Computed values

PdCo₃Ge₂Si₂ [Pm] | SevenNet-0 (machine-learned potential) | average volume per atom 13.2 A^3/atom
CrTi3MoN5 [I4mm] | PET-OMat-S (machine-learned potential) (remark: not the ground state) | Hill shear modulus 105.2 GPa | E_Hill 278.8 GPa | C11 439.3 GPa | C12 209.9 GPa | C13 150.3 GPa | C33 500.6 GPa
CaHfO₂F₂ [R3m], uniaxial strain ∥ [112̄0]: -1.6% | LDA | unit-cell edge length c 18.14 Å | ρ_calc 6.912 g cm⁻³ | average nearest-neighbor distance 2.118 Å | shortest center-to-vertex distance in the O coordination polyhedron 1.951 Å | longest O bond length in the first coordination shell 2.655 Å | average strain perpendicular to the loading direction 0.557 %
HfVO₄ [P4̄m2] | PBE (remark: doubtful: it includes the strain energy of another functional's geometry) | ΔH_f -2.78 eV atom⁻¹